DFT results

Formula	Space group	Case	Functional	Remark	Result
ZrSi2	Cmcm, No. 63	Re impurity, rich limits from the elemental reference phases or the onset of spontaneous vacancy formation, neglecting secondary compound phases	r²SCAN	this method missed its lab check; this route is in doubt	equilibrium E_a for Zr-vacancy-assisted diffusion from the ground-state site, Zr-rich 9.36 eV; equilibrium E_a for Zr-vacancy-assisted diffusion from the ground-state site, Si-rich 6.19 eV
ZrC	Fm-3m, No. 225	Sn impurity, rich limits from the elemental reference phases or the onset of spontaneous vacancy formation, neglecting secondary compound phases	r²SCAN	this method missed its lab check; this route is in doubt	equilibrium E_a for Zr-vacancy-assisted diffusion from the ground-state site, Zr-rich 10.67 eV; equilibrium E_a for Zr-vacancy-assisted diffusion from the ground-state site, C-rich 9.39 eV